First-principles data

Crystal, Symmetry, observed, Functional, Result
ordered Hf0.75Ti0.25Pt, Pm, -, DFT (r2SCAN), "ε″ (interband, 0.5 eV) 53; ε″ (interband, 0.75 eV) 35; ε″ (interband, 1 eV) 25; ε″ (interband, 1.25 eV) 22; ε″ (interband, 1.5 eV) 22; ε″ (interband, 2 eV) 21"
NpSbSe4, C2/m, -, r2SCAN+rVV10, N_6d(EF) of Np in states/(eV·Np atom) 0.32; N_5f(EF) of Np in states/(eV·Np atom) 0.41; N_5s(EF) of Sb in states/(eV·Sb atom) 0.48; N_5p(EF) of Sb in states/(eV·Sb atom) 0.050; N_4p(EF) of Se in states/(eV·Se atom) 0.38
Ni2CoTe2, Ibam, -, DFT (r2SCAN), Fermi-level density of states 0.45 per eV per atom
BaCaCr2O8, P-3m1, -, DFT (r2SCAN), Bader partial charge averaged over Ba sites 1.70 e; Bader partial charge averaged over Ca sites 1.67 e; Bader partial charge averaged over Cr sites 2.20 e; Bader partial charge averaged over O sites -0.97 e
Na4ScIn3S8, R-3m, -, DFT (r2SCAN), Bader partial charge averaged over Na sites 0.86 e; Bader partial charge averaged over Sc sites 1.92 e; Bader partial charge averaged over In sites 1.47 e; Bader partial charge averaged over S sites -1.22 e
gamma′-vanadia, Pnma, -, DFT (r2SCAN), B/G ratio 1.42; longitudinal wave speed cL 4.31 km s⁻¹; transverse sound velocity 2.60 km s⁻¹; mean sound speed 2.87 km s⁻¹; Debye temperature θD 357 K; glass limit of κ_lat 0.92 W m⁻¹ K⁻¹
KMnSb, P4/nmm, -, r2SCAN+rVV10 shifted to the HSE06 gap, "long-wavelength refractive index 2.79; high-frequency dielectric constant ε∞ 7.76; refractive index at a wavelength of 589 nm 3.53; optical birefringence (λ → ∞) 0.233; birefringence (λ = 589 nm) 0.583; E_onset (direct absorption, α = 1/μm) 1.83 eV"
D022 zirconium trialuminide, -, "ZrAl3 (tetragonal, I4/mmm): band gap = 0 eV (a metal, no gap)", DFT (r2SCAN), theoretical Eg 0.00 eV